Simulation summary

Lu₁₂BeZr₁₀O₃₈(SO₄) (No. 8) was studied in r2SCAN, where its magnetic moment per atom equals 0.00 μ_B/atom.
CoMnSiO₄ (No. 62) was studied in r²SCAN+U, where its maximum local magnetic moment equals 4.23 μB, its J_s equals 0.00 T and its energetic preference for ferromagnetism over the lowest-lying alternative ordering equals -21 meV per magnetic atom.